First-principles data

1. clean, distorted cubic TaN(100) surface, surface Ta atom (bonded to 5 N, and to C of the adsorbate; 0.6 Å below the adsorbate-free surface's top heavy atom) beside intact adsorbed pyridine, coverage 0.65 per nm²: RPBE ΔSCF on r2SCAN+rVV10 geometries (remark: its lab check passed, but had no case like this; the thin slab distorts; the surface is metastable, as it has a lower form; the slab is probably too thin, so it may be 0.4 eV off) Ta 4f7/2 BE shift from the substrate signal -0.19 eV
2. α-cristobalite SiO2(101) with 4.9 single silanols per nm², Ta atom (in C2H5Cl3Ta; bonded to C and 3 Cl, and to 2 O of the surface) of the adsorbed product of the step O-TaCl4* + BEt3 → O-TaEtCl3* + BEt2Cl (earlier: TaCl5 binds at O-H and loses Cl as HCl), coverage 0.61 per nm²: HSE06 ΔSCF on r2SCAN+rVV10 geometries (remark: not checked against measurements; the product may have lower forms; less sure for a transition metal in a compound) shift in Ta 4f7/2 core ionisation energy relative to tantalum attached to 5 Cl in TaCl5 gas -1.13 eV